A platinum interstitial defect (Pt_i) in α-quartz SiO2 (P3_221) (N↑ − N↓ equivalent to 1 μB at q = +1 and 0 μB at q = 0) was studied in r²SCAN + one-dimensional multiphonon theory with HSE06 coupling (remark: depends on where the coupling is taken; such values missed their lab check badly, and real capture can be far faster), where its hole trapping cross-section at 300 K, direct multiphonon mechanism, trap charge 0 before capture equals 9.8e-18 cm².

Within PBE0-D3(BJ)//ωB97X-D3(BJ), the gas-phase ion-pair formation e⁻ + PGMEA → CH3OCH2C(CH3)OC(O)CH3⁺ + H⁻ + e⁻ (parent molecule: 1-methoxy-2-propyl acetate) (remark: not checked against measurements) is found to have a thermodynamic threshold energy at 0 K of 9.66 eV.

antimony-doped 4H-SiC (P6_3mc) with [Sb_C] = 7.6×10²⁰ cm⁻³ (1.56% of that sublattice) (periodically repeated neutral dopants, h site coordinated by 4 Si, r2SCAN lattice constants of the pristine host, site symmetry 3m, no SOC) was studied in TASK on r²SCAN geometries (remark: not checked against measurements; another form is close in energy, and other methods may prefer it), where its shift of the conduction band minimum on doping, referenced to the host atomic cores equals -0.114 eV, its unfolded spectral weight of the conduction band minimum equals 91 % and its projection of the CBM state onto Sb equals 2.8 %.

YCl3⁺ formation via neutral loss of H2O from YCl3(OH2)⁺ in the gas phase was studied in ωB97M-V//ωB97X-D3(BJ) (remark: not checked against measurements), where its E_diss at 0 K equals 1.76 eV.

gaseous NH2OH⁻ (doublet, in loosely held pieces, anion of: hydroxylamine) was studied in ωB97X-D3(BJ) (remark: the ion is at best metastable), where its ZPVE equals 0.830 eV, its lowest harmonic vibrational frequency equals 200 1/cm and its largest harmonic wavenumber equals 3836 1/cm.

Within HSE06 on r²SCAN geometries, an O atom (bonded to 1 In, 1 Ga and 2 Zn; 3.08 Å from the defect) at interstitial H (charge +1; as a hydroxyl; nearest metals Ga at 2.5 Å, Zn at 2.7 Å, In at 2.9 Å, Ga at 3.0 Å and In at 3.0 Å) in low-density non-crystalline InGaZnO4 (mass density 5.24 g/cm³) (remark: such values missed their lab check; a learned potential made the glass; the sign means little, as η is near 1) is found to have an electric quadrupole coupling constant C_Q of the O-17 nucleus of -1.82 MHz.

Within transition-state theory on PBE0-D3(BJ), the gas-phase reaction SiMe3(OMe) + HF → SiMe3F + MeOH (remark: not checked against measurements; the barrier from the reactants' complex may be much higher) is found to have a log10 of the pseudo-first-order rate constant in s⁻¹ at 100 Pa of co-reactant and 200 °C of -5.4, a log10 of the pseudo-first-order rate constant in s⁻¹ at 100 Pa of co-reactant and 300 °C of -4.1 and a log10 of the pseudo-first-order rate constant in s⁻¹ at 100 Pa of co-reactant and 400 °C of -3.1.

Within r²SCAN on r²SCAN+rVV10 geometries, a C atom (bonded to 2 H and 2 C) of intact adsorbed (2,4-dimethylpentadienyl)(ethylcyclopentadienyl)ruthenium on adsorbate-free Mo(110) (surface concentration Γ = 0.89 nm⁻²) (remark: partly dissociated, with a bond stretched by over 18%; the hole is probably overscreened in this small cell; a charge-transfer final state, so the main line may lie higher) is found to have a final-state Bader charge of C, including the core-hole charge of -1.05 e and an adsorbate's uptake of Bader electrons in response to core ionisation (overstates the charge transfer) of 0.79.

Within RPBE, Rh (Fm-3m) is found to have a cohesive energy (E_coh) of 4.99 eV per atom. As measured, Rh (Fm-3m) has a cohesive energy of 5.98 eV per atom (heat of sublimation).

The reaction Si-H* + HfCp2Me2 → Si-Hf(C5H5)2Me* + CH4 (HfCp2Me2 = bis(cyclopentadienyl)dimethylhafnium) on Si(100)-2×1:H, with a single H on every dimer atom (cell footprint 1.18 nm²) was studied in HSE06-D3(BJ)//r²SCAN+rVV10 (remark: r2SCAN+rVV10 missed its lab check on barriers), where its surface reaction barrier starting from the adsorbed state equals 0.87 eV and its transition-state energy relative to the separated reactants equals 0.18 eV.

The reaction O-H* + O-MoO2Cl* → (O)2MoO2* + HCl (later ligand exchange; following O-H* + MoO2Cl2 → O-MoO2Cl* + HCl; the grafted Mo is bonded to two O and one OH of the surface) on hydroxylated m-HfO2(001) (7.6 bridging OH nm⁻²) (cell cross-section 1.06 nm² parallel to the surface) was studied in RPBE//r²SCAN+rVV10 (remark: r2SCAN+rVV10 missed its lab check on barriers; a lower path may exist; the products lie above the transition state; the saddle covers only part of the step), where its activation energy E_a equals 0.73 eV and its overall kinetic barrier for reaction and desorption (largest cumulative climb between any state and a later one) equals 0.95 eV.

Within harmonic transition-state theory on RPBE//rev-vdW-DF2, the reaction CHCC* → CHC* + C* on Ru(10-11) is found to have a decadic logarithm of the forward rate coefficient in s⁻¹ at 200 °C of 3.2, a decadic logarithm of the forward rate coefficient in s⁻¹ at 300 °C of 4.9, a decadic logarithm of the forward rate coefficient in s⁻¹ at 400 °C of 6.1 and a common logarithm of the rate constant of the back reaction in s⁻¹ per site, at 300 °C and unit coverages of -2.3.

Within r²SCAN+rVV10//rev-vdW-DF2, the Pt(CH2) adsorbate on Pt(111) (remark: the same calculation in rev-vdW-DF2 missed its lab check) is found to have a formation energy relative to Pt(s), CH4(g) and H2(g) of 1.56 eV.

Na-Y co-doped wurtzite ZnO with 4.17% Na and 4.17% Y on the cation sites (cell and ions relaxed to zero stress, single Zn44Na2Y2O48 SQS cell) was studied in HSE (remark: not checked against measurements), where its piezoelectrically stiffened longitudinal sound velocity along the c axis equals 6.15 km s⁻¹.

Silicon-site phosphorus (P_Si) in β-Si3N4 (spin-1/2 center with charge 0 and roughly C1 symmetry) was studied in PBEsol on HSE06 geometries (remark: this charge is never the stable one), where its summed spin population Σρ(N) equals 0.38 electrons, its summed spin population Σρ(P) equals 0.35 electrons and its summed spin population Σρ(Si) equals 0.27 electrons.

The reaction [C4H10O3P]H* + Hf(NEtMe)4 → [C4H10O3P]Hf(NEtMe)3* + HNEtMe (Hf(NEtMe)4 = tetrakis(ethylmethylamido)hafnium) at a full inhibitor layer of butylphosphonic acid (bound by BuPO3H2 → PC4H10O3* + ½ H2; 5.4 per nm²), less one molecule per cell, on clean tungsten (110) surface (cell footprint 1.48 nm²) was studied in r²SCAN+rVV10 (remark: an unconfirmed saddle; the reference layer relaxed to a lower form), where its d_TS(H–N), reacting atoms equals 1.49 Å, its d_TS(Hf–O), reacting atoms equals 3.63 Å, its d_TS(O–H), reacting atoms equals 1.09 Å and its d_TS(Hf–N), reacting atoms equals 2.15 Å.

Within ωB97X-D3(BJ), the transition state of the gas-phase reaction CH3C(O)OH + Si(OH)(OSiH3)3 → H2O + Si(OSiH3)3(OC(O)(CH3)) (singlet path; second reactant: a molecular model of a lone silanol; surface modeled: silica) is found to have a H···O separation in the bond undergoing cleavage of 1.42 Å, a Mayer bond order of the breaking H–O bond of 0.28, a Si···O separation in the bond undergoing cleavage of 1.85 Å, a Mayer bond order of the breaking Si–O bond of 0.81, a r(H–O) for the bond being formed of 1.06 Å and a Mayer bond order of the forming H-O bond of 0.73.

An O atom (neighbours Zn at 2.00 Å (which has 4 O), Zn at 2.07 Å (4 O), In at 2.09 Å (5 O), In at 2.19 Å (6 O); 3.06 Å from the defect) at an O vacancy (charge +1; the missing O was bonded to 1 In, 1 Ga and 1 Zn; nearest metals In at 1.9 Å, Zn at 2.2 Å, Ga at 2.8 Å, Zn at 3.1 Å and Zn at 3.3 Å) in amorphous multicomponent oxide with In, Ga and Zn cations in a mole ratio of 1:1:4 was studied in r²SCAN (remark: not checked against measurements; a learned potential made the glass; it may ionize in a larger cell; this form is never the stable one in HSE06), where its ¹⁷O isotropic hyperfine coupling constant equals -59.9 MHz, its principal ¹⁷O HFCC (smallest in magnitude) equals -50.9 MHz, its ¹⁷O hyperfine coupling A_yy (intermediate-magnitude principal value) equals -51.1 MHz and its largest-magnitude principal value of the ¹⁷O hyperfine tensor equals -77.7 MHz.

gaseous RuMe (name: methylruthenium) was studied in CCSD(T)//ωB97X-D3(BJ) (remark: not checked against measurements; a ground state's spin is unsure), where its IE_ad equals 7.42 eV.

Within transition-state theory on r²SCAN+rVV10, the reaction SiMe2(nBu)(NMe2) → C8H20NSi* + H* (by C-H scission, on the surface's metal atoms; SiMe2(nBu)(NMe2) = butyl(dimethylamino)dimethylsilane) on clean (100) surface of TiN (1.16 nm² periodic slab, gas held at 10 Pa) (remark: this method missed its lab check on sticking probabilities; assumes that the H is carried off; crowded by its periodic images) is found to have a log10 of the net rate per site in s⁻¹ at 150 °C, ignoring competing reactions of -4.0, a log10 of the net rate per site in s⁻¹ at 250 °C, ignoring competing reactions of -3.2, a log10 of the net rate per site in s⁻¹ at 350 °C, ignoring competing reactions of -3.3 and a log10 of the net rate per site in s⁻¹ at 450 °C, ignoring competing reactions of -3.4.

AgO (P42/mmc) (r2SCAN structure) was studied in r²SCAN, where its average carrier speed at the Fermi level equals 4.03 ×10⁵ m/s.

Within ωB97M-V//ωB97X-D3(BJ), the gas-phase dissociative ionization e⁻ + Ga(acac)3 → Ga(acac)2 + acac⁺ (rearranged) + 2 e⁻ (acac: acetylacetonato) (remark: not checked against measurements) is found to have a thermodynamic threshold energy at 0 K of 12.54 eV.

The reaction O-[C3H9Si]* + MoO2Cl2 → O-MoOCl2(O[C3H9Si])* at a full inhibitor layer of chlorotrimethylsilane (bound by SiMe3Cl + H* → SiC3H9* + HCl; 2.7 per nm²) on amorphous Al2O3 with 7.2×10¹⁴ OH/cm² (1.11 nm² periodic slab, gas held at 10 Pa) was studied in transition-state theory on rev-vdW-DF2//r²SCAN+rVV10 (remark: not checked against measurements; one patch of a glass that a learned potential made; the slab has a lower form; with estimated vibrations), where its log10 of the rate constant from the adsorbed state in s⁻¹ at 400 °C equals 2.2.

a free-standing (001) film of 5 cation layers cut from non-polar orthorhombic (Pbcn) Hf0.5Zr0.5O2 (indexed on a 5.0 × 5.7 × 5.2 Å cell, Hf and Zr in alternate planes, bare) was studied in r²SCAN+rVV10 (remark: not checked against measurements), where its separation of cation layers 1 and 2 (layer 1 outermost, mean of the two faces) equals 2.577 Å and its separation of cation layers 2 and 3 (layer 1 outermost, mean of the two faces) equals 2.621 Å.